RPBE gives Ti at the grain boundary of a Σ5 (001) twist bicrystal of fcc Al (segregant areal density 1.25 nm^-2) (remark: the same calculation in r2SCAN missed its lab check) a segregation energy from its most stable site in bulk Al (negative if bound) (most stable site) of -0.22 eV.